First-principles data

Al2GaAsSb2 (space group Cm), (0 1 0) slab, 8.5 Å thin film / r²SCAN / surface energy σ: 0.65 J/m^2
Al2Mo3W3 (space group R32) / OFR2 / density of electronic states g(E) within roughly 0.4 eV on either side of the Fermi level: 0.406 states/eV per atom
ZrHf2S2Se4 (space group C2/m), nanosheet, 2-layer / HSE06+D3 / average nearest-neighbor distance: 2.607 Å / out-of-plane distance between the outermost atoms: 9.480 Å / mean interlayer d-spacing: 6.306 Å
W9NiSi6 (space group C2), neutral Si-on-W antisite (15-fold site), 32-atom cell, from the pure elements / r²SCAN / formation enthalpy: 1.43 eV
NbZr2CN2 (space group I4/mmm), neutral Zr-site vacancy, 30-atom cell, μi = μi(pure element) / PBEsol / formation enthalpy: 3.85 eV
AsSeCl (space group P6_3mc), nanosheet, 5-layer / HISS / calculated energy band gap: 0.00 eV
ZnPtSr (space group P6_3/mmc), (11-20) slab, 4.3 Å thin film / r²SCAN (remark: doubtful) / density of electronic states g(E) within roughly 0.2 eV on either side of the Fermi level: 0.243 states/eV per atom
WTa10 (space group C2/m), (0 0 1) slab, 12.3 Å thin film / HSE03 (remark: doubtful: it includes the strain energy of another functional's geometry) / surface energy σ: 2.98 J/m^2
AlGa4AsSb4 (space group Imm2), neutral Al on the Sb site (site 1 of 4), 30-site supercell / LDA (remark: doubtful) / M_tot per cell: 0.000 μB
Al5Cu2Ag (space group Cm), substitutional Ge on the Al site (next to 3 Ag, 5 Al and 5 Cu), 1 in every 15 substituted / r²SCAN / cell parameter a: 8.920 Å / b-axis lattice constant: 2.842 Å / lattice constant c: 9.533 Å / average nearest-neighbor distance at the 13-coordinate dopant site: 2.821 Å / change in cell volume per atom: 0.683 %
GaZn3Ag12 (space group P4/mmm), neutral Ag on the Zn site (site 1 of 2), 32-atom cell, μi = μi(pure element) / MACE-MPA-0 (machine-learned potential) / formation enthalpy: 0.13 eV
Zn4Mg2Se3Te3 (space group Cm), substitutional Bi on the Te site (next to 4 Zn), 1 in every 9 substituted / r²SCAN / cell parameter a: 15.88 Å / b-axis lattice constant: 4.164 Å / lattice constant c: 10.20 Å / average nearest-neighbor distance at the 4-coordinate dopant site: 2.696 Å / change in cell volume per atom: 0.316 %
Mo3WNb4 (space group P4/mmm) / HSE06 / density of electronic states g(E) within roughly 0.4 eV on either side of the Fermi level: 0.591 states/eV per atom
Sc3As2S (space group Immm) / PBEsol / volume: 18.9 A^3/atom
Ba2LaRh (space group P4/nmm), (101) surface, 4.0 Å film / SOGGA / vacuum work function: 2.34 eV
La2O (space group P4/mmm), substitutional C on the O site, 1 in every 8 substituted / r²SCAN / substitution energy: 5.68 eV
Y2ScInN4 (space group Pmm2), P substituting for N (next to 3 In, 2 Sc and 1 Y), 1 in 16 / HSE06 / calculated largest gap near EF: 1.260 eV / calculated gap between the highest occupied and lowest unoccupied levels: 1.260 eV
ZnHgO2 (space group I-42d), (1 1 0) slab, 8.8 Å thin film / r²SCAN / calculated direct band gap: 1.557 eV
ZrP2O6F2, substitutional H on the F site in a sheet, 1 in every 6 substituted / r2SCAN+SOC (remark: doubtful) / ionization potential: 7.84 eV
WSSe (space group Pnma), nanosheet, 3-layer / rMS-RPBEl / EA: 3.57 eV
AlAg6Mg (space group P4/mmm), neutral Mg on the Al site, 32-atom cell, μi = μi(pure element) / HSE06 (remark: doubtful: it includes the strain energy of another functional's geometry) / formation enthalpy: -0.33 eV
ThLi2Br6 (space group P-31m), nanosheet, 1L nanosheet / HSE06+D3(BJ) (remark: doubtful: the k-points may have missed a band edge, or a crossing of bands) / EA: 2.73 eV
Al3ZnSc3Ge2 (space group P-62m) / PBEsol / ΔEf: -0.62 eV per atom
Cd2SSe (space group P3m1), (11-20) slab, 6.3 Å thin film / r²SCAN / calculated energy band gap: 2.28 eV